Calculated properties

Crystal & Symmetry & Case & Functional & Remark & Result \\
\hline
HgZn$_2$S$_3$(010) surface & Fdd2, no. 43 & thickness t = 5.9 Å & MACE-MPA-0+D3(BJ) (machine-learned potential) & - & surface formation energy 0.6 J m⁻² \\
Nb$_2$Te & P4/nmm, no. 129 & - & HSE06+D3(BJ) & - & N(E) within ~0.4 eV of E$_F$ 0.482 states/eV per atom \\
ZrTi$_2$VN$_4$ & F222, no. 22 & neutral point defect Vac$_{\mathrm{V}}$, supercell size: 32 atoms & PBEsol & - & N(E) within ~0.4 eV of E$_F$ 0.447 states/eV per atom; spin polarisation near the Fermi level -2.68 %; net magnetic moment of the simulation cell (spin only) 0.340 Bohr magnetons; max. atomic spin moment m$_s$ 1.008 Bohr magnetons \\
GdCu$_2$O$_4$ & I4$_1$/a, no. 88 & point defect Br$_{\mathrm{O}}$, 1 out of 16 & SevenNet-0 (machine-learned potential) & - & substitution energy E$_{sub}$ 2.5 eV \\
HfRu$_2$In & P4/mmm, no. 123 & neutral point defect In$_{\mathrm{Hf}}$, supercell size: 32 atoms & r²SCAN+D3(BJ)-ATM & - & N(E) within ~0.4 eV of E$_F$ 0.639 states/eV per atom \\
Zr$_3$Pt$_2$PdAlIn$_2$ & Amm2, no. 38 & - & MACE-MPA-0 (machine-learned potential) & - & ΔH$_f$ -0.8 eV per atom \\
IrCoNi$_2$Al$_4$ & I4mm, no. 107 & neutral point defect Al$_{\mathrm{Ir}}$, supercell size: 32 atoms & SCAN & - & N(E) within ~0.4 eV of E$_F$ 0.455 states/eV per atom \\
MgHfPtPd(110) surface & F$\bar{4}$3m, no. 216 & thickness t = 9.1 Å & HSE06 & - & work function 4.1 eV \\
MnC6N6H8O2 & C2/m & - & r²SCAN+rVV10 & - & cell parameter a 12.06 Å; lattice constant b 7.484 Å; lattice constant c 6.429 Å \\
Pt6Cu5Sb & - & (001) film, about 12 Å thick (on the ordered crystal's own axes), with Ag for the outermost Cu & PBEsol & - & average nearest-neighbor distance ⟨d$_{NN}$⟩ 2.617 Å; z$_{max}$ − z$_{min}$ of the atomic positions 11.15 Å; minimum distance d$_{min}$ from a substitution site to any atom in the rest of the slab 2.699 Å \\
Ta$_2$AlC & R3m, no. 160 & neutral point defect Ta$_{\mathrm{i}}$, supercell size: 28 atoms & HISS & - & N(E) within ~0.4 eV of E$_F$ 0.272 states/eV per atom \\
MnRhP & P31m & Ru substituting for Rh, 1 in 9 & PBEsol & - & substitution energy E$_{sub}$ 0.4 eV \\
ordered In$_{0.8}$Al$_{0.2}$P$_{0.8}$Sb$_{0.2}$ & Imm2, no. 44 & neutral point defect Sb$_{\mathrm{P}}$ (site 4 of 4), supercell size: 30 atoms & HSE06 & - & calculated largest E$_g$ near the Fermi energy 1.017 eV; calculated ε(lowest unoccupied) − ε(highest occupied) 1.017 eV \\
Mg$_6$CoSn$_2$ & P$\bar{6}$2m, no. 189 & point defect Al$_{\mathrm{Mg}}$ (13-fold site), 1 out of 18 & EV93 & - & N(E) within ~0.4 eV of E$_F$ 0.460 states/eV per atom \\
MoCo$_3$(100) surface & Pmmn, no. 59 & thickness t = 8.0 Å & PBEsol+DMFT & - & maximum dynamically screened moment of a d shell in the paramagnetic state 0.607 Bohr magnetons; maximum equal-time d-shell moment 1.837 Bohr magnetons; quasi-particle mass in units of the bare band mass 1.820 \\
Te & P3$_1$21, no. 152 & point defect Be$_{\mathrm{Te}}$, with 5.56% beryllium & PBEsol+D3 & - & calculated ε(lowest unoccupied) − ε(highest occupied) 0.000 eV \\
MgGa$_6$Al & P4/mmm, no. 123 & neutral point defect V$_{\mathrm{Mg}}$, 32-atom simulation cell, with respect to the elemental phases & PBEsol & - & E$_f$ 0.7 eV \\
ZrPdIn$_5$ & P4/mmm, no. 123 & point defect Pt$_{\mathrm{Pd}}$, 1 out of 4 & r²SCAN & - & N(E) within ~0.4 eV of E$_F$ 0.444 states/eV per atom \\
ZnGa2S2Te2 & P1 & neutral Zn vacancy, 35-atom cell & BEEF-vdW & - & calculated largest E$_g$ near the Fermi energy 0.829 eV; calculated ε(lowest unoccupied) − ε(highest occupied) 0.556 eV \\
Ba$_3$Pd$_2$Ga$_2$(100) surface & Immm, no. 71 & thickness t = 8.7 Å & r²SCAN & - & surface formation energy 0.6 J m⁻² \\
ferberite (FeWO$_4$) & P2/c, no. 13 & (001) surface plane, thickness t = 7.4 Å & BEEF-vdW & - & electron affinity (EA) 5.9 eV \\
La2Pt4PdGa3 & C222 & Pb substituting for Ga (8-fold site), 1 in 9 & PET-OMAD-S (machine-learned potential) & - & substitution energy E$_{sub}$ 0.6 eV \\
Ti$_3$Mo$_2$(0001) surface & R$\bar{3}$m, no. 166 & thickness t = 9.1 Å & PBEsol & - & work function 3.8 eV \\
Lu3Ru2Al & P4/mmm & - & r²SCAN & - & cell volume per atom 19 Å³/atom \\
Sc$_4$SnC$_2$Se(11$\bar{2}$0) surface & P$\bar{6}$m2, no. 187 & thickness t = 8.5 Å & mTASK & - & VBM depth below vacuum 3.1 eV \\
Sc$_2$InN(001) surface & Cmcm, no. 63 & thickness t = 11.2 Å & r²SCAN+D3(BJ)-ATM & - & work function 3.3 eV \\
FrLuSe2 & R-3m & - & mBEEF & - & electron effective mass m* 0.46 mₑ \\
Rh$_3$Sn$_7$ & Im$\bar{3}$m, no. 229 & neutral point defect V$_{\mathrm{Sn}}$ (4-fold site), supercell size: 40 atoms & r²SCAN+D3(BJ)-ATM & - & N(E) within ~0.4 eV of E$_F$ 0.338 states/eV per atom \\
ordered Hf$_{0.5}$Ti$_{0.5}$VSe$_4$ & - & neutral point defect Hf$_{\mathrm{V}}$ in a sheet, supercell size: 36 atoms & HSE06 & doubtful & work function 5.7 eV \\
CrFe$_2$Rh$_3$(010) surface & Cmmm, no. 65 & thickness t = 5.6 Å & PBEsol & doubtful & surface formation energy 2.8 J m⁻² \\
ordered PbS$_{0.2}$Se$_{0.4}$Te$_{0.4}$(100) surface & Immm, no. 71 & thickness t = 8.8 Å & PBEsol & - & surface formation energy 0.3 J m⁻² \\
Mg$_2$Ag$_3$In(010) surface & Cmmm, no. 65 & thickness t = 6.9 Å & PBEsol & - & calculated electronic band gap 0.0 eV \\